Calculated properties

Task: estimate the RPA@r2SCAN result for CsCl-type TiNi.
Answer: energy relative to the P4/nmm phase -75.70 meV/atom

Q: What does TPSS give for Ca3Y in P4/mmm (remark: doubtful: it includes the strain energy of another functional's geometry)?
A: The energy relative to the P4/nmm phase is 61.26 meV/atom.

Q: What does SCAN give for HfZrAg in I4mm (remark: doubtful: it includes the strain energy of another functional's geometry)?
A: The energy relative to the P4/nmm phase is -2.95 meV/atom.

Q: What does OFR2 give for EuSe2 in I4/mmm (remark: doubtful: it includes the strain energy of another functional's geometry)?
A: The energy relative to the P4/nmm phase is 12.81 meV/atom.

Task: estimate the MS2 result for ZrHfCu in I4mm (remark: doubtful: it includes the strain energy of another functional's geometry).
Answer: energy relative to the P4/nmm phase -1.76 meV/atom

Task: estimate the SevenNet-0 (machine-learned potential) result for PbO in P63mc (remark: doubtful: it includes the strain energy of another functional's geometry).
Answer: energy relative to the P4/nmm phase 174.6 meV/atom

Task: estimate the TPSS result for FeAlGe in P42/mmc (remark: doubtful: it includes the strain energy of another functional's geometry).
Answer: energy relative to the P4/nmm phase 107.8 meV/atom

Q: What does LDA give for HfMoNb in P3m1 (remark: doubtful: it includes the strain energy of another functional's geometry)?
A: The energy relative to the P4/nmm phase is 24.49 meV/atom.

Q: What does LDA give for RuSi in P63/mmc (remark: doubtful: it includes the strain energy of another functional's geometry)?
A: The energy relative to the P4/nmm phase is 86.10 meV/atom.

Task: estimate the WC result for CoPdAs in F-43m (remark: doubtful: it includes the strain energy of another functional's geometry).
Answer: energy relative to the P4/nmm phase 234.0 meV/atom

Q: What does RPA@PBEsol give for CoNi in C2/m (remark: doubtful: it includes the strain energy of another functional's geometry)?
A: The energy relative to the P4/nmm phase is 11.10 meV/atom.

Q: What does SCAN give for TiNiCu2 in F-43m (remark: doubtful: it includes the strain energy of another functional's geometry)?
A: The energy relative to the P4/nmm phase is 34.90 meV/atom.